| Compound | Space group | System | Method | Result |
|---|---|---|---|---|
| Ca-In-Sn compound CaInSn₂ | P4/mmm | wavelength: 633, thickness: 10 | PBE | chroma C* 1; share of sunlight that a flat surface absorbs 19 %; share of daylight that a film 10 nm thick passes 22 %; width of the hyperbolic range of photon energy 0.00 eV |
| Ta-Nb-Al compound Ta₆NbAl | Pmn2₁ | - | r2SCAN | formation energy -0.1 eV per atom |